Task: estimate the r2SCAN+rVV10 result for the ligand transfer F* + AlH(CH3)2 → H* + AlF(CH3)2, which hands H to a top Al atom (originally bonded to 4 F and 2 O) on amorphous AlOF (1.39 nm² cell) (remark: one site of one small amorphous model; the ligand ends on another atom; the starting site has a lower form).
Answer: H–Al interatomic distance in the final state for the intended bonding pair 2.64 Å

Q: What does DFT (PBEsol) give for the platinum silicide PtSi (space group Pnma, no. 62) (structure type MnP, b < a < c, shear plane (010), shear direction [001], all other σ$_{ij}$ = 0) (remark: the same calculation in r2SCAN missed its lab check; in r2SCAN the structure is unstable, or nearly so, even before it's strained; earlier instabilities weren't tested)?
A: The theoretical strength in shear τ$_{th}$ (first local maximum of the Cauchy stress) is 10.6 GPa.

Task: estimate the HSE06 hybrid DFT result for a titanium-on-zirconium substitution complexed with a magnesium-on-zirconium substitution (TiZr–MgZr) in monoclinic ZrO$_{2}$ (space group P2$_{1}$/c, no. 14) (charge-state-specific ground-state geometry) (remark: not checked against measurements).
Answer: relaxation volume of the defect with charge 0 -5.6 Å³, dE_f/dε for biaxial strain in the (001) plane, tension positive, q = 0 118 meV/% and formation energy change per unit tensile strain under [100] uniaxial stress, defect charge 0 -4 meV/%

Task: estimate the rev-vdW-DF2 with HSE06 band edges result for Mn on Al's site in GaAlSb2 (space group P-4m2) (an ordered alloy, with the pure elements as reservoirs) (remark: not checked against measurements).
Answer: formation energy with the Fermi level at midgap 1.30 eV and ground-state defect charge for E$_{F}$ − E$_{V}$ = E$_{g}$/2 -1 e

Task: estimate the LAK ΔSCF on r2SCAN geometries result for an N atom (bonded to 5 Ti at 2.05 to 2.12 Å; 2.2 Å from the defect's centre; 4.3 Å into the electrode from the electrode's other outer plane) at a Ti vacancy (4.3 Å into the electrode from the electrode's outer plane) in a stack of monoclinic ZrO$_{2}$(010) slab contacted on both sides by TiN(001), with a surplus of 5.5 O atoms nm⁻² (remark: atoms' shifts narrowly missed their lab check; one small model of the interface).
Answer: N 1s XPS peak position in binding energy (E$_{F}$ = 0, calibrated to one measured peak) 396.52 eV and ΔE$_{B}$(N 1s) relative to the electrode-interior average without the defect -0.60 eV

Task: estimate the ωB97X-D3(BJ) result for the activated complex in the gas-phase protolytic reaction In(CH$_{3}$)$_{3}$ + (CH$_{3}$)$_{3}$CNH$_{2}$ → In((CH$_{3}$)$_{3}$CNH)(CH$_{3}$)$_{2}$ + CH$_{4}$ (on the singlet surface).
Answer: In···C separation in the bond undergoing cleavage 2.46 Å, Mayer bond order (MBO) of the In–C bond being broken 0.50, H···N separation in the bond undergoing cleavage 1.33 Å, Mayer bond order (MBO) of the H–N bond being broken 0.38, forming In–N bond length 2.19 Å and Mayer's bond order for the nascent indium-nitrogen bond 0.50

Task: estimate the DD-r2SCAN result for Ge on Al's site next to N on O's site in α-Al2O3 (space group R-3c) (in its lowest form at each charge) (remark: the pair may not be bound; not checked against measurements).
Answer: relaxation volume for q = -2, E$_{F}$ at the VBM 16.1 Å³, relaxation volume (charge state -2, electron reservoir at the CBM) 0.0 Å³, ∂E^f/∂ε$_{biax}$, (001) plane, tensile ε > 0, q = -2, E$_{F}$ = VBM -724 meV/%, dE_f/dε for uniaxial stress ∥ [100] (ε > 0 in tension, q = -2, E$_{F}$ = E$_{VBM}$, min. over orientations) -279 meV/% and maximum strain derivative of the defect formation energy over orientations, uniaxial tension along [100], charge state -2, Fermi level at the VBM -235 meV/%

Q: What does r2SCAN+rVV10 give for the reaction Si-CH3 + HBr → Si-Br + CH4 of one molecule with one Si-CH3 bond in methylated silica glass (SiCOH) with equal numbers of methyl groups and Si atoms (simulation cell Si$_{22}$C$_{22}$O$_{33}$H$_{66}$) (attack at the Si of one SiO2C2 unit, 1.85 Å bond picked for low final-state energy, leaving C attached to 3 H and 1 Si at 111°, 111° and 112° to this bond) (remark: the glass is a bond-switching model)?
A: The zero-point contribution to the precursor-state energy (referenced to the gas-phase molecule and pristine glass) is 0.03 eV, the ZPE correction to the barrier measured from the separated reactants (free gas and empty glass) is 0.09 eV and the vibrational zero-point term in the reaction energy (starting from the free molecule and the gas-free glass, ending with the by-product as free gas) is 0.09 eV.

Q: What does LDA on r2SCAN+rVV10 geometries give for a ferroelectric Pca2_1 Hf$_{0.5}$Zr$_{0.5}$O$_{2}$(001) film sandwiched between Ti-terminated TiN(111) electrodes under short-circuit conditions (8 cation planes thick, ordered alloy, rock-salt TiN strained to fit the film, single domain, polarization counted from cubic fluorite, with Si in place of all the outermost cations at its top interface, polarized away from the top interface) (remark: the same calculation in HSE06 missed its lab check; an interface reacted; the film became distorted at an interface)?
A: The φ$_{Bn}$ at the interface where P points from the electrode into the film is 1.34 eV, the n-type Schottky barrier with polarisation pointing towards the interface is 0.21 eV, the hole SBH at the interface on the tail side of the polarization vector is 2.65 eV and the hole SBH at the interface on the head side of the polarization vector is 3.78 eV.

Task: estimate the ωB97M-V//ωB97X-D3(BJ) result for the gas-phase dissociation TiCl3(hfac)⁺ → TiCl2(hfac) + Cl⁺ (hfac: hexafluoroacetylacetonato) (remark: not checked against measurements).
Answer: dissociation energy D_0 5.83 eV

Q: What does DFT (PBEsol) give for an aluminum vacancy defect complexed with a nitrogen interstitial ($\mathrm{Vac_{Al}}$–$\mathrm{N_{i}}$) in intermetallic CuAl$_{2}$ (space group I4/mcm, no. 140) (remark: not checked against measurements)?
A: The formation energy above that of the most favorable N site, at the Cu-rich extreme where the formation energy of a native defect falls to zero is 0.94 eV, the formation energy above that of the most favorable N site, at the Al-rich extreme where the formation energy of a native defect falls to zero is 1.38 eV and the formation energy relative to the most stable N site, at the midpoint of the chemical potential range is 1.16 eV.

Task: estimate the HSE06 on r2SCAN geometries result for a Ga atom (bonded to 4 O; 1.74 Å from the defect) at an O vacancy holding two H (charge 0; as two H on metals; the missing O was bonded to 3 Ga; nearest metals Ga at 1.7 Å, Ga at 1.9 Å, Ga at 2.0 Å, Ga at 3.2 Å and Zn at 3.2 Å) in amorphous Ga-Zn oxide (Ga:Zn = 5:1) (remark: such values missed their lab check; a learned potential made the glass; includes a lasting rearrangement of the glass).
Answer: ⁷¹Ga quadrupolar coupling constant C_Q 16.0 MHz

Task: estimate the r2SCAN meta-GGA result for β-Ga2O3 (C2/m) with Re on 8.33% of the Ga sites (3.2×10²¹ cm⁻³) (periodic array of neutral dopants, site beside 6 O, at the undoped r2SCAN lattice, no spin-orbit coupling) (remark: the same calculation in HSE06 missed its lab check; dopant states pin the Fermi level, so the carrier count is an estimate).
Answer: rigid-band electron optical mass along [100] of the dopant-free host at the same carrier concentration 0.365 m_e, optical mass for E ∥ b in the rigid-band model of the undoped crystal at matched electron density 0.362 m_e and optical mass m*$_{opt}$ normal to the ab plane (undoped host, rigid bands, same electron concentration) 0.352 m_e

Q: What does harmonic transition-state theory on r2SCAN+rVV10//rev-vdW-DF2 give for N(CH$_{3}$)$_{2}$ elimination from surface-bound Mo(N(CH$_{3}$)$_{2}$)4, giving adsorbed Mo(N(CH$_{3}$)$_{2}$)3 and adsorbed N(CH$_{3}$)$_{2}$, on Mo(321) with 7.2 C atoms/nm² preadsorbed (slab area 1.67 × 10⁻¹⁴ cm² per cell) (remark: the same calculation in rev-vdW-DF2 missed its lab check on clean surfaces' barriers; the surface itself rearranges)?
A: The log10 of the reverse rate coefficient in s⁻¹ per surface site at 300 °C, for unit coverages of the reacting species is -12.4 and the log10 of the unblocked reaction probability per gas-surface encounter at 300 °C (no blocking by the layer) is 0.0.

Q: What does RPBE//rev-vdW-DF2 give for RuCl4 on the (0001) surface of ruthenium precovered with 13.8 aluminum atoms per nm² (surface cell area 1.02 nm²) (remark: the same calculation in rev-vdW-DF2 missed its lab check on clean surfaces; it may split as it lands)?
A: The ΔΔE_ads vs. clean surface (positive = weaker binding) is -0.27 eV.

Task: estimate the r2SCAN+rVV10 result for the reaction Mg-O + NH3 → Mg-NH2 + H-O of one molecule with one Mg-O bond in CaMgSi$_{2}$O$_{6}$ (amorphous) (at one 2.01 Å bond picked for a low transition state, with the attacked Mg bonded to 4 O, and the leaving O to 1 Si, 2 Mg and 1 Ca at angles of 87°, 113° and 126° to the bond, at the transition state) (remark: a learned potential made the glass; other bonds change too).
Answer: distance of the departing oxygen atom from the attacked magnesium atom 3.15 Å, Mg···N separation of the attacked centre and the guest molecule's N 2.04 Å, internuclear distance r from the transferred H to the N of the attacking molecule 1.75 Å and separation between the departing oxygen and the hydrogen being transferred 0.99 Å

Task: estimate the r2SCAN meta-GGA result for Li interstitial in a-NbN (geometry-optimized from the largest cavities, site average) (remark: a learned potential made the glass).
Answer: Bader charge of Li at the saddle point of the lowest-barrier hop 0.84 e, Bader atomic volume of Li at the saddle point of the lowest-barrier jump 2.7 Å³, on-site magnetic moment of lithium at the saddle point of the lowest-activation-energy hop 0 μB and d$_{NN}$(Li) at the saddle point of the lowest-barrier hop 1.83 Å

Q: What does r2SCAN+rVV10//rev-vdW-DF2 give for the reaction Al(CH3CH(CH2)CH3)(Me-amd)* → Al(Me-amd)* + CH3CH(CH2)CH3* on Al/Cu-terminated η2-CuAl(001) (axes b < c < a) (Me-amd: N,N'-dimethylacetamidinate) (remark: this method puts whole depositions too far uphill)?
A: The reaction energy at infinite separation of the adsorbed species is 0.82 eV.

Task: estimate the HSE06 hybrid DFT result for an oxygen interstitial complexed with a tellurium substitutional ($\mathrm{O_{i}}$–$\mathrm{Te_{Si}}$) in diamond cubic Si (space group Fd$\bar{3}$m, no. 227) (charge +1, spin 1/2, about Cs symmetry, nucleus: Si with 3 Si at 2.33 to 2.34 Å and 1 Te at 2.58 Å, 4.44 Å from the atom with the most spin) (remark: probably depends on the cell's size; the isotropic part lacks core polarization).
Answer: isotropic part of the ²⁹Si hyperfine tensor -7.79 MHz and axial spin-dipolar term b of the ²⁹Si A-tensor (A∥ = a$_{iso}$ + 2b) -7.13 MHz

Task: estimate the RPBE//rev-vdW-DF2 result for SiH$_{2}$I$_{2}$(ads) → SiH$_{2}$I(ads) + I(ads) on NbSi$_{2}$(10$\bar{1}$2) (Si termination, Br precoverage 6.5 nm⁻²) (slab area 1.53 × 10⁻¹⁴ cm² per cell) (remark: the surface itself rearranges; the layer rearranges into a higher form than its reference, and a lower one may exist; the barrier may be too low, as DFT didn't follow the whole path; it binds differently on the clean surface).
Answer: transition-state energy relative to that on the clean surface, both referenced to the gas phase 3.13 eV

Q: What does HSE06 ΔSCF on r2SCAN+rVV10 geometries give for a Mo atom (bonded to 2 O and 2 Cl, and to 2 F of the surface) of intact adsorbed MoO2Cl2 on AlN(10-10), with one F on each top Al and one H on each top N (surface coverage 1.08 nm⁻²) (remark: its lab check passed, but had no case like this; its calibration, in a metal, may not carry over; functionals disagree widely; less sure for a transition metal in a compound)?
A: The Mo 3d5/2 binding energy (referenced to the vacuum level of the adsorbate-free surface, calibrated to one measured line) is 239.19 eV.

Q: What does DFT (PBEsol) give for tetragonal (P42/nmc) ZrO2 with Al on 12.5% of the cation sites and compensating vacancies on 3.12% of the O sites, with the dopants clustered on neighbouring sites (stress-free, Zr28Al4O62 cell) (remark: not checked against measurements)?
A: The theoretical E$_{g}$ (counting any defect levels) is 3.74 eV.

Task: estimate the HSE06 on r2SCAN geometries result for iodine-doped cubic-phase ZnS (F-43m) (I on 3.12% of S sites, 8.0×10²⁰ I atoms per cm³) (periodically doped with neutral impurities, r2SCAN cell parameters from before doping, excluding SOC) (remark: not checked against measurements).
Answer: M$_{rms}$·V$_{cell}$ for dopant scattering of electrons (q = 0.58 Å⁻¹, states 1.17 eV from E$_{c}$) 90 eV Å³

Task: estimate the r2SCAN meta-GGA result for a Ga atom (bonded to 4 O; 3.42 Å from the defect) at an O vacancy (charge +2; the missing O was bonded to 2 In and 1 Ga; nearest metals Ga at 2.0 Å, In at 2.1 Å, In at 2.5 Å, In at 3.0 Å and In at 3.2 Å) in amorphous InGaO_x (In/Ga = 1/2) (remark: not checked against measurements; a learned potential made the glass; without the cell's charged background, about 0.2 eV higher per unit of positive charge; with the core hole its sign may differ).
Answer: initial-state Ga 1s core-level shift (CLS) from the mean Ga binding energy in the defect-free film 0.04 eV and Ga 1s binding energy shift in the initial-state approximation, relative to the same atom without the defect 0.04 eV